Calculated properties

Compound  System  Method  Remark  Core-electron binding energy shift ΔCEBE of Ga 2p from the Ga mean in the defect-free film [eV]
amorphous InGaZnO4  Ga atom (neighbours O at 1.86, 1.87, 1.89, 1.92 and 2.13 Å; nearest metal Ga at 2.88 Å; 2.5 Å from the defect) at interstitial H (charge +1; as a hydroxyl; nearest metals Ga at 2.5 Å, In at 2.6 Å, In at 2.7 Å, In at 2.9 Å and Ga at 2.9 Å)  r²SCAN ΔSCF  not checked against measurements; a learned potential made the glass; includes a lasting rearrangement of the glass; without the cell's charged background, about 0.2 eV higher per unit of positive charge  0.08